Calculated properties

compound	symmetry	case	theory	orientation-averaged phonon thermal conductivity at 150 K from r²SCAN Boltzmann transport calculations [W m-1 K-1]	lowest directional κ<sub>L</sub> at 150 K (r2SCAN, phonon BTE) [W m-1 K-1]	r2SCAN Boltzmann-transport lattice thermal conductivity anisotropy (highest/lowest direction) at 150 K	mean ratio of phonon line width to phonon frequency at 150 K (DFT-BTE, r2SCAN) [%]	wave-like tunneling fraction of the lattice thermal conductivity at 150 K from the Boltzmann transport equation with r2SCAN [%]
Cs<sub>4</sub>Si<sub>4</sub>Te<sub>3</sub>Se<sub>7</sub>	P2<sub>1</sub>3	temperature: 150	Boltzmann equation in r²SCAN+rVV10	0.22	0.22	1.00	2.72	48.76